Simulation summary

Within r²SCAN, a nitrogen vacancy next to a hydrogen interstitial defect in β-silicon nitride (3-fold Si-coordinated N site, mean distance 1.74 Å, total magnetic moment 0 μB for q = 0 and 1 μB for q = -1, metastable configuration for q = 0) (remark: one charge is never the lowest (negative U); this method missed its lab check) is found to have a transition level above valence band (0/-1) of 3.18 eV and a transition level below conduction band (0/-1) of 1.81 eV.
S on As's site in InAl3As4 [P-43m] (an ordered alloy) was studied in HSE (remark: a charge may not be stable; this method missed its lab check), where its transition level above valence band (+1/-1) equals 2.08 eV and its transition level below conduction band (+1/-1) equals 0.07 eV.
Within r2SCAN+rVV10 + SOC, vanadium on Ti's site in free-standing monolayer TiS3 (remark: such values missed their lab check) is found to have a transition level above valence band (0/-1) of 1.30 eV, a transition level below conduction band (0/-1) of -0.78 eV and a transition level relative to the vacuum level (0/-1) of -4.29 eV.
Be on Si's site next to interstitial F in 4H-SiC [P63mc] (in its lowest form at each charge) was studied in HSE (remark: not checked against measurements), where its transition level above valence band (0/-1) equals 1.06 eV, its pressure coefficient of the transition level's height above the valence band (0/-1) equals -5 meV/GPa and its pressure coefficient of the transition level's depth below the conduction band (0/-1) equals 7 meV/GPa.
Within HSE, an aluminum-for-hafnium substitution in orthorhombic hafnium oxide [No. 29] (net spin moment: 2 μB for charge +1, 1 μB for charge 0) (remark: the same atoms are lower as another defect; the host itself traps this carrier about as well) is found to have a transition level above valence band (+1/0) of 0.49 eV and a transition level below conduction band (+1/0) of 5.60 eV.
An arsenic substitutional next to a selenium substitutional in silicon (lowest-energy configuration for each charge state) was studied in HSE, where its transition level above valence band (+1/0) equals 0.99 eV, its pressure coefficient of the transition level's height above the valence band (+1/0) equals -7 meV/GPa and its pressure coefficient of the transition level's depth below the conduction band (+1/0) equals -11 meV/GPa.
A germanium-for-aluminum substitution next to a lithium-for-aluminum substitution in aluminum nitride (lowest-energy configuration for each charge state) was studied in DD-r2SCAN (remark: the spin is unsure; its two charges lie on unlike sites or axes; not checked against measurements), where its transition level above valence band (+1/0) equals 1.17 eV, its pressure coefficient of the transition level's height above the valence band (+1/0) equals -8 meV/GPa and its pressure coefficient of the transition level's depth below the conduction band (+1/0) equals 52 meV/GPa.
an added Mo atom in a-MgSiO3 (energetically preferred site of each cell, arithmetic mean over cells) was studied in r2SCAN+rVV10 on r2SCAN geometries (remark: not checked against measurements; a learned potential made the glass), where its transition level above valence band (+4/+3) equals 0.45 eV, its transition level above valence band (+3/+1) equals 2.29 eV and its transition level above valence band (+1/0) equals 3.24 eV.
A vacancy of O in ZrSiO4 [I41/amd] (net spin 0 μB at charge 0 and 1 μB at charge -1) was studied in DD-r2SCAN, where its transition level above valence band (0/-1) equals 6.53 eV and its transition level below conduction band (0/-1) equals 1.15 eV.
Within DD-r2SCAN, La on Zr's site next to Ti on Hf's site in HfZrO4 [Pc] (an ordered alloy, in its lowest form at each charge) (remark: its two charges lie on unlike sites or axes; not checked against measurements) is found to have a transition level above valence band (-1/-2) of 4.22 eV, a pressure coefficient of the transition level's height above the valence band (-1/-2) of 22 meV/GPa and a pressure coefficient of the transition level's depth below the conduction band (-1/-2) of -8 meV/GPa.
Ag on Zn's site next to a vacancy of O in wurtzite ZnO [P63mc] (net spin 1 μB at charge +2 and 0 μB at charge +1) was studied in DD-r2SCAN, where its transition level above valence band (+2/+1) equals 0.64 eV and its transition level below conduction band (+2/+1) equals 2.71 eV.
A vanadium-for-hafnium substitution in hafnon (hafnium silicate) was studied in DD-RSH-CAM (remark: less sure for a partly filled d or f shell; this method missed its lab check), where its transition level above valence band (+1/0) equals 1.13 eV, its transition level below conduction band (+1/0) equals 7.77 eV, its transition level above valence band (0/-1) equals 2.70 eV, its transition level below conduction band (0/-1) equals 6.19 eV, its transition level above valence band (-1/-2) equals 5.98 eV and its transition level below conduction band (-1/-2) equals 2.92 eV.